Computed values

Ni2Si (Pnma), Os migration by the vacancy mechanism, on Ni's site, paired with a vacancy of Ni, axes b < a < c, rich limits set by the pure elements or spontaneous vacancies, ignoring other compounds; RPBE on r²SCAN geometries (remark: the same calculation in r2SCAN missed its lab check; diffusion in real samples may be far faster); diffusion activation energy at the equilibrium vacancy concentration under Ni-rich conditions: 2.55 eV; diffusion activation energy at the equilibrium vacancy concentration under Si-rich conditions: 1.78 eV
RuAl (Pm-3m), Si migration by the vacancy mechanism, starting from Si on Ru's site and a vacancy of Ru, whose lowest pair has Si moved to Al's site, rich limits set by the pure elements or spontaneous vacancies, ignoring other compounds; optB86b-vdW on r²SCAN geometries (remark: the same calculation in r2SCAN missed its lab check; diffusion in real samples may be far faster); diffusion activation energy at the equilibrium vacancy concentration under Ru-rich conditions: 2.63 eV; diffusion activation energy at the equilibrium vacancy concentration under Al-rich conditions: 1.37 eV
AlOs (Pm-3m), vacancy-mediated migration of Ir, on Os's site, paired with a vacancy of Os, rich limits set by the pure elements or spontaneous vacancies, ignoring other compounds; DFT (r2SCAN) (remark: this method missed its lab check; an upper bound; diffusion in real samples may be far faster); diffusion activation energy at the equilibrium vacancy concentration under Os-rich conditions: 4.34 eV; diffusion activation energy at the equilibrium vacancy concentration under Al-rich conditions: 3.45 eV
W2C (P-31m), vacancy-mediated migration of Sn, on W's site, paired with a vacancy of W, rich limits set by the pure elements or spontaneous vacancies, ignoring other compounds; PBEsol on r²SCAN geometries (remark: the same calculation in r2SCAN missed its lab check; diffusion in real samples may be far faster); diffusion activation energy at the equilibrium vacancy concentration under W-rich conditions: 4.30 eV; diffusion activation energy at the equilibrium vacancy concentration under C-rich conditions: 4.20 eV
HfC (Fm-3m), vacancy-mediated migration of Ru, on Hf's site, paired with a vacancy of Hf, rich limits set by the pure elements or spontaneous vacancies, ignoring other compounds; optB86b-vdW on r²SCAN geometries (remark: the same calculation in r2SCAN missed its lab check; a lower path may be missing; diffusion in real samples may be far faster); diffusion activation energy at the equilibrium vacancy concentration under Hf-rich conditions: 11.57 eV; diffusion activation energy at the equilibrium vacancy concentration under C-rich conditions: 10.15 eV
Al3Ni2 (P-3m1), vacancy-mediated migration of Ru, on Al's site, paired with a vacancy of Al, rich limits set by the pure elements or spontaneous vacancies, ignoring other compounds; DFT (r2SCAN) (remark: this method missed its lab check; diffusion in real samples may be far faster); diffusion activation energy at the equilibrium vacancy concentration under Ni-rich conditions: 3.14 eV; diffusion activation energy at the equilibrium vacancy concentration under Al-rich conditions: 4.21 eV
Nb2N (P-31m), vacancy-mediated migration of Sb, on Nb's site, paired with a vacancy of Nb, rich limits set by the pure elements or spontaneous vacancies, ignoring other compounds; RPBE on r²SCAN geometries (remark: the same calculation in r2SCAN missed its lab check; diffusion in real samples may be far faster); diffusion activation energy at the equilibrium vacancy concentration under Nb-rich conditions: 5.15 eV; diffusion activation energy at the equilibrium vacancy concentration under N-rich conditions: 3.93 eV
Al (Fm-3m), vacancy-mediated migration of Mo, on Al's site, paired with a vacancy of Al; optB86b-vdW on r²SCAN geometries (remark: the same calculation in r2SCAN missed its lab check on differences between solutes); intrinsic diffusion activation energy (equilibrium vacancies): 2.73 eV; diffusion activation energy at constant vacancy concentration: 2.21 eV
TiRu (Pm-3m), vacancy-mediated migration of Hf, starting from Hf on Ru's site and a vacancy of Ru, whose lowest pair has Hf moved to Ti's site, rich limits set by the pure elements or spontaneous vacancies, ignoring other compounds; RPBE on r²SCAN geometries (remark: the same calculation in r2SCAN missed its lab check; a structure wasn't relaxed in its final electronic state; may not be converged with the cell's size; an upper bound; diffusion in real samples may be far faster); diffusion activation energy at the equilibrium vacancy concentration under Ru-rich conditions: 5.84 eV; diffusion activation energy at the equilibrium vacancy concentration under Ti-rich conditions: 4.35 eV
NiSi2 (Fm-3m), vacancy-mediated migration of Pd, on Si's site, paired with a vacancy of Si, rich limits set by the pure elements or spontaneous vacancies, ignoring other compounds; PBEsol on r²SCAN geometries (remark: the same calculation in r2SCAN missed its lab check; a lower, disordered structure isn't counted; may not be converged with the cell's size; diffusion in real samples may be far faster); diffusion activation energy at the equilibrium vacancy concentration under Ni-rich conditions: 2.03 eV; diffusion activation energy at the equilibrium vacancy concentration under Si-rich conditions: 2.70 eV
AlTa2C (P6_3/mmc), vacancy-mediated migration of Ir, on Al's site, paired with a vacancy of Al; RPBE on r²SCAN geometries (remark: the same calculation in r2SCAN missed its lab check; diffusion in real samples may be far faster); diffusion activation energy at the equilibrium vacancy concentration, bulk Al reference: 3.56 eV
Hf (P6_3/mmc), vacancy-mediated migration of Rh, on Hf's site, paired with a vacancy of Hf; PBEsol on r²SCAN geometries (remark: the same calculation in r2SCAN missed its lab check on differences between solutes); intrinsic diffusion activation energy (equilibrium vacancies): 3.02 eV; diffusion activation energy at constant vacancy concentration: 0.66 eV